[PET-OMat-S (machine-learned potential)] intermetallic Pd2AuSn (P4/mmm, #123): shear modulus (Hill average) = 29.44 GPa, Young's modulus (Hill average) = 82.29 GPa, elastic constant C11 = 162.5 GPa, elastic constant C12 = 109.6 GPa, elastic constant C13 = 126.8 GPa, elastic constant C33 = 157.8 GPa
[MACE-MPA-0 (machine-learned potential)] intermetallic Al2CoCu2 (I4/mmm, #139): shear modulus (Hill average) = 73.87 GPa, Young's modulus (Hill average) = 190.7 GPa, elastic constant C11 = 204.8 GPa, elastic constant C12 = 130.0 GPa, elastic constant C13 = 123.1 GPa, elastic constant C33 = 205.3 GPa